formula  case  functional  remark  result
gas-phase reaction Al(CH3CH(CH3)O)(CH3)2 + Si(NH2)(OSiH3)3 → Al(CH3CH(CH3)O)(CH3)(NH2) + Si(CH3)(OSiH3)3  second reactant: a molecular model of an amino group on oxide; surface modeled: silicon oxynitride  ωB97X-D3(BJ)  -  Al-N distance (new bond, first product) 1.78 Å; MBO(Al–N) for the new bond in the first product 1.18; net atomic charge of Al in the first product by Hirshfeld partitioning 0.60 e; Si-C distance (new bond, second product) 1.84 Å; MBO(Si–C) for the new bond in the second product 1.22; partial atomic charge (Hirshfeld) of the reaction-center Si in product 2 0.57 e
reactant complex of the gas-phase ligand exchange Ir(Me-amd)(CO)2 + AlCl3 → IrCl(CO)2 + Al(Me-amd)Cl2  singlet; Me-amd: N,N'-dimethylacetamidinate  ωB97X-D3(BJ)  -  aluminum–nitrogen distance for the bond that the reaction forms 1.96 Å; Mayer bond order of the Al–N bond formed in the reaction 0.63
reactant complex of the gas-phase ligand exchange Ni(Me-amd)2 + AlH3 → NiH(Me-amd) + AlH2(Me-amd)  singlet; Me-amd: N,N'-dimethylacetamidinate  ωB97X-D3(BJ)  spin-contaminated  aluminum–nitrogen distance for the bond that the reaction forms 2.00 Å; Mayer bond order of the Al–N bond formed in the reaction 0.51
the intermediate in the aqueous cleavage of the Al-N bond of AlF2(H2O)-NHAl(OH)2(H2O) (a cluster model of AlN) by H2O2 (keeping its O-O bond)  3 further explicit waters, etchant at 1 mol/L, a path on which the metal first binds the new group; at this point: with the bond whole and a new group other than water on the metal  B3LYP-D4/C-PCM  -  length of the Al–N bond to the leaving group 1.998 Å